First-principles data

formula; space group; theory; lowest photon energy hν with α ≥ 10 μm⁻¹ [eV]; power reflection coefficient at 589 nm [%]; 589 nm refractive index; extinction coefficient k at 589 nm; 193 nm refractive index; extinction coefficient k at 193 nm
Sc4In3N7; I4/mmm; PBEsol; 2.538; 30.51; 3.416; 0.404; 2.704; 1.837